At the r2SCAN+rVV10 level, SiB5CP5 (space group P3m1, trigonal) shows an E_form of -0.41 eV per atom. At the r2SCAN level, chalcopyrite copper gallium sulfide shows an Eb (hydrogenic donor) of 26.3 meV, an effective donor Bohr radius aD of 28.0 angstrom and a static permittivity εs in the screened Coulomb potential of a point charge of 9.7. According to r2SCAN+U, Sr9Fe5WO21 (space group Cm, monoclinic) has a compression modulus of 137 GPa. According to r2SCAN, LaPd4Te2 (space group P42/mnm) has a surface energy weighted by Wulff facet area fractions of 0.79 J m⁻², an area fraction of the dominant facet family in the Wulff shape of 54 %, a Wulff shape flatness of 1, a Wulff shape elongation of 1.05, an equilibrium morphology sphericity of 0.95 and an E_f of a 5 nm nanoparticle of -0.681 eV per atom. According to G0W0 from r2SCAN (with r2SCAN's spin-orbit coupling added), ordered Mg0.5Cd0.5SnAs2 (space group I-4, tetragonal) has a calculated lowest direct energy gap at the G0W0 level including spin–orbit interaction of 0.82 eV and a calculated minimum direct gap minus fundamental gap from G0W0 with spin-orbit coupling of 0.00 eV. According to r2SCAN, Y4O4TeF2 (space group R-3m, rhombohedral) has an E_form of -3.73 eV per atom. According to the study of adsorption in HSE06 (starting from r2SCAN's structures), the Ba2C3 (001) surface (space group C2/m, monoclinic) has an Ead of O using HSE06 of 0.11 eV, an Ead of S using HSE06 of -1.59 eV and an oxygen adsorption energy minus sulfur adsorption energy with the HSE06 hybrid functional of 1.70 eV. At the PBEsol level, V5S8 (space group C2/m) shows a cell volume per atom of 15.5 Å3/atom. According to r2SCAN, Cd3ZnP8 (space group P21) has a ρ of 4.02 g/cm³, a formation energy with respect to competing phases of 11 meV atom⁻¹ and an energy of cohesion of 2.87 eV per atom. According to r2SCAN+rVV10, rubidium pertechnetate (space group Pbcn, orthorhombic) has a shear modulus of 7 GPa and a Young's modulus of 19 GPa. At the r2SCAN level, ZnAl2GeN4 (space group Pmn21, orthorhombic) shows a ρ of 4.73 g/cm³, a formation energy with respect to competing phases of -3 meV atom⁻¹ and an energy of cohesion of 4.94 eV per atom. According to r2SCAN+rVV10, ZnBe4Se4S (space group P21, monoclinic) has a smallest principal effective mass of holes of 0.78 mₑ, a hole effective mass in the heaviest direction of 1.34 mₑ, an abs(Ev↑ − Ev↓) of 0.00 eV and a splitting between the top two valence bands at the VBM of 0.02 eV. At the r2SCAN+rVV10 level, MgPdBi (space group P63/mmc) shows a cell volume per atom of 20.8 Å3/atom. According to r2SCAN, Ir8Pd3Hg3CdGa3Al6 (space group P4mm, tetragonal) has an E_form of -0.68 eV per atom. At the r2SCAN+rVV10 level, Pt2AgAu3 (space group Cmcm) shows an E_form of 0.03 eV per atom. At the r2SCAN, against HSE06's band edges level, Na replacing Zn (Na_Zn) in CsLaZnTe3 (space group Cmcm, orthorhombic) shows an EA − EV of 0.30 eV and an ionisation energy of the defect's deepest level with respect to the closer band edge of 0.30 eV. At the r2SCAN+rVV10 level, the (110) surface of orthorhombic LaYO3 (space group Pnma) shows an E_surf of 1.52 J m⁻². According to r2SCAN+U, CuFeO(PO4) (space group Pnma, orthorhombic) (element: O) has a surface V_O formation energy of 2.91 eV. At the r2SCAN level, the Ta3WNi2 (113) surface (space group Fmm2, orthorhombic) (no spin) shows an E_surf of 2.88 J m⁻². At the r2SCAN level, BaCu2Si (space group Pmmn, orthorhombic) shows a net spin moment of 0.00 μ_B/atom. At the r2SCAN level, pyrochlore Y2Hf2O7 (space group Fd-3m) shows a shear modulus of 103 GPa and a Young's modulus of 260 GPa. According to r2SCAN, Y3Ru4Al12 (space group P63/mmc, hexagonal) (remark: the magnetic order is undecided) has a max. atomic moment of 0.06 μB, a spontaneous magnetization of 0.03 T and a spin polarization ratio at the Fermi energy (absolute value) of 4 %. At the HSE06 level, SrTh(BO3)2 (space group Pmc21) shows a net spin moment of 0.00 μ_B/atom. According to r2SCANh, BiNb7B8O32 (space group I-42m, tetragonal) has an E_form of -2.64 eV per atom. At the r2SCAN level, TaFeAs (space group F-43m) shows a compression modulus of 213 GPa. According to HSE06, Na18MnV5Cl36 (space group P-1, triclinic) (remark: the magnetic order is undecided) has a max. atomic moment of 3.74 μB, a spontaneous magnetization of 0.12 T and a magnetic energy difference ΔE = E_other − EFM (lowest-energy other order) of 1 meV per magnetic atom. According to a fit to the RPA's screening (on r2SCAN's bands), Ba2AuBi (space group Fm-3m) has a screening wave vector of 1.15 Å⁻¹. At the r2SCAN level, Y5Ag2Bi (space group I4/mcm) shows a net spin moment of 0.00 μ_B/atom. At the HSE06 level, SrAgGeTaO6 (space group P4/nmm, tetragonal) shows an E_form of -2.20 eV per atom. According to the study of doping limits (r2SCAN, against HSE06's band edges), Sr7PbO8 (space group Fm-3m) has a p-type doping limit relative to the valence band maximum of 0.46 eV and an n-type doping limit below the conduction band minimum of 1.76 eV. At the r2SCAN level, BaMn4FeGe3 (space group P4/mmm, tetragonal) (remark: the magnetic order is undecided) shows a max. atomic moment of 3.46 μB, a spontaneous magnetization of 0.00 T, a spin polarization ratio at the Fermi energy (absolute value) of 0.00 % and a magnetic energy difference ΔE = E_other − EFM (lowest-energy other order) of -1 meV per magnetic atom. According to r2SCAN+rVV10, the NiRhAl2 (103) surface (space group P4/mmm, tetragonal) (no spin) has an E_surf of 2.32 J m⁻².